DFT results

crystal; symmetry; method; remark; energy of mixing from SnO2 and VO2 in the P42/mnm structure [meV/atom]
VSnO4; I41md; DFT-PBEsol; doubtful: the cell and its end members may not have kept one structure; 76.30
V3SnO8; Immm; optB86b-vdW+U; doubtful: it includes the strain energy of another functional's geometry; -95.41